crystal  symmetry  functional  result  lab value
Ti3CuSi3  Cmcm  DFT (r2SCAN)  density 4.81 g/cm³; decomposition energy (negative if stable) 16 meV/atom; energy of cohesion 5.25 eV/atom; D(EF) 0.48 per eV per atom  -
WAs6O12  R-3, rhombohedral  DFT (r2SCAN)  density 3.99 g/cm³; decomposition energy (negative if stable) 58 meV/atom; energy of cohesion 4.55 eV/atom  -
Zn2CuLuO4  R-3m, rhombohedral  DFT (r2SCAN)  density 6.91 g/cm³; decomposition energy (negative if stable) 33 meV/atom; energy of cohesion 4.90 eV/atom  -
SnO2  P21/c, monoclinic  r²SCAN+rVV10  density 7.02 g/cm³; decomposition energy (negative if stable) 11 meV/atom; energy of cohesion 5.00 eV/atom  SnO2 (P42/mnm): density = 7 g/cm³ (288 to 298 K), cohesive energy = 4.76 eV per atom (heats of formation)
PtIr3Mo3  P63/m, hexagonal  r²SCAN+rVV10  density 17.12 g/cm³; decomposition energy (negative if stable) 85 meV/atom; energy of cohesion 6.97 eV/atom; D(EF) 0.76 per eV per atom  -
AlCo2Ho2  Immm, orthorhombic  DFT (r2SCAN)  density 8.64 g/cm³; decomposition energy (negative if stable) 4 meV/atom; D(EF) 0.71 per eV per atom  -
Pd24CuEr4Na3O32  Imm2, orthorhombic  hybrid DFT (HSE06)  density 8.58 g/cm³; decomposition energy (negative if stable) 26 meV/atom  -
La3Sr2Ge3  P63/mcm, hexagonal  DFT (r2SCAN)  density 5.33 g/cm³; decomposition energy (negative if stable) 50 meV/atom; D(EF) 0.04 per eV per atom  -